Calculated properties

compound; space group; case; method; phonon frequency at which cumulative κ_lat reaches 50% of the total [cm-1]; phonon frequency at which cumulative κ_lat reaches 90% of the total [cm-1]
TlErP2Se6; No. 4; at T = 300 K; r2SCAN+rVV10; 20; 56